Formula  Symmetry  System  Functional  Remark  Result  measured
BeZn₄S₅ (101) surface  I4̄m2, #119  -  DFT (r2SCAN)  -  surface energy γ 0.66 J m-2  -
Bi₃CuLa₅  P6₃/mcm, #193  -  DFT (PBEsol)  -  magnetic moment 0.00 μB/atom  -
Ti₂MnO₅  Cmcm, #63  -  HSE06, on the structure from r2SCAN+U  -  ε_∞ 4.81  -
Si₃O₆S  Cm, #8  -  G₀W₀@r2SCAN  -  offset of the lowest direct bandgap above the fundamental bandgap in one-shot GW before excitonic corrections 0.00 eV  -
Tl2HgS4  I-4  wavelength: 940, thickness: 800, diameter: 10, bias: 2.8, gap: HSE06, bands: hse06  HSE06, with r2SCAN's spin-orbit correction  -  calculated band gap energy E_g of the photodiode material 1.13 eV  -
BaSi2O5  Pnma  -  DD-r2SCANH with spin-orbit coupling  -  minimum direct energy gap less the fundamental gap with the dielectric-dependent hybrid DD-r²SCANH 0.15 eV  -
Nb₂Ta₄Ba₅CsO₁₈  Pmmm, #47  wavelength: 633, thickness: 10  DFT (PBEsol)  -  lowest of the three principal plasma energies 3.22 eV; second-largest principal plasma energy ħω_p as a fraction of the largest 0.98; optical transmission window width above the lowest-energy plasmon 2.47 eV; R at 633 nm 41 %; localised surface plasmon Q factor (−ε_1/ε_2) for 633 nm light 0.70; CIE 1976 lightness (L*) 30  -
Li5BaYCdBi2Sb2  P3m1  temperature: 600, bands: hse06, carriers: electrons, doping: 19  strained cells' stresses (r2SCAN)  -  AMSET input longitudinal modulus 70 GPa  -
SOF₂ (011) surface  Pmn2₁, #31  -  r2SCAN+rVV10  may be polar  surface energy γ 0.25 J m-2  -
Ta3S2  Aem2  -  r2SCAN+rVV10  -  hyperbolic bandwidth 0.00 eV; chroma √(a*² + b*²) 3; CIE 1976 lightness (L*) 76; CIE a* 1; yellowness (b*) 3; solar absorptance of a flat surface 51 %  -
NbTiBa₂O₆  Fm3̄m, #225  -  DFT (r2SCAN)  -  magnetic moment 0.00 μB/atom  -
Hf6N5  C2/m  -  DFT (r2SCAN)  -  G-modulus 136 GPa; E 344 GPa  -
CdHgAsP₃  C2, #5  -  r2SCAN+rVV10  -  E_form -0.06 eV atom⁻¹  -
ThYB₅  P2₁/c, #14  -  DFT (r2SCAN)  -  ρ_calc 6.87 g cm⁻³; energy relative to the most stable decomposition products 5 meV per atom; atomisation energy per atom 6.48 eV atom⁻¹; density of states at the Fermi level 0.18 per eV per atom  -
Sn₃Co₄Ge₃Te₆  R3̄, #148  -  DFT (r2SCAN)  -  calculated band gap 0.71 eV  -
Tc₂CdO₈  P3̄m1, #164  -  optB86b-vdW  -  cell volume per atom 15.6 Å3/atom  -
Sc₇B₈O₃  R3̄m, #166  spin-orbit: if heavy  phonons alone in r2SCAN, at 300 K  -  phonon-limited electrical resistivity at 300 K 27.68 uOhm cm; electron MFP at 300 K (r²SCAN, incl. SOC correction if any) 8.0 nm  -
zircon-type VPrO₄  -  -  r2SCAN+U  -  bulk modulus 124 GPa  -
orthorhombic NiGe  Pnma  -  DFT (r2SCAN)  -  G-modulus 71 GPa; E 184 GPa  -
InLiS₂  P3m1, #156  -  r2SCAN with the gap of HSE06, with independent particles  -  largest principal value of the long-wavelength refractive index n_∞ 2.37; Wemple–DiDomenico oscillator energy 6.4 eV  -
Ta4C3S2  P3m1  -  DFT (r2SCAN)  the magnetic order is undecided  maximum magnetic moment on an individual atom 0.24 Bohr magnetons; magnetization 0.03 T; abs(P(E_F)) 11 %  -
Cs3VO4  Pnma  -  DFT (r2SCAN)  -  cell volume per atom 23.2 Å3/atom  -
KCsSb  Pnma, #62  -  r2SCAN+rVV10  -  cell volume per atom 41.9 Å3/atom  -
Gd3PS3  Pm-3m  -  DFT (r2SCAN)  -  ρ_calc 5.63 g cm⁻³; energy relative to the most stable decomposition products 118 meV per atom; atomisation energy per atom 5.55 eV atom⁻¹  -
SbSiSe₃  R3̄, #148  -  HSE06+D3  -  calculated lowest direct bandgap 0.82 eV; ρ_calc 5.18 g cm⁻³; energy relative to the most stable decomposition products 35 meV per atom  -
Cd₂CuLa₅  I4/mcm, #140  -  DFT (PBEsol)  -  cell volume per atom 28.8 Å3/atom  -
GeWO₄  P2₁3, #198  temperature: 600, bands: hse06, carriers: holes, doping: 19  strained cells' levels (r2SCAN, without spin-orbit coupling)  -  hole deformation potential 1.4 eV  -
Zr3Mo3SiC5  R3m  -  DFT (PBEsol)  -  logarithmic average phonon frequency ω_log 19.4 meV; defect-free London length λ_L 119 nm; superconducting coherence length in the clean limit 21 nm; superconducting gap anisotropy on the Fermi surface 56 %; product λ⟨ω²⟩ of EPC constant and mean square phonon frequency 704 meV²  -
V₆Ti₄TlCsO₂₄  P2₁, #4  -  r2SCAN+U  -  E_form -2.63 eV atom⁻¹  -
BiMg₂BaSb  P3m1, #156  temperature: 300, bands: hse06, carriers: electrons, doping: 19  phonons at Γ and the response to a field (r2SCAN)  -  static dielectric constant ε_s (AMSET input) 15.4; effective polar-mode energy E_po 19 meV  -
AlPt₂Si₃  P4̄m2, #115  -  DFT (r2SCAN)  -  magnetic moment 0.00 μB/atom  -
orthorhombic SrSnO3  Pnma  -  hybrid DFT (HSE06)  -  calculated band gap 3.60 eV  band gap 3.93 eV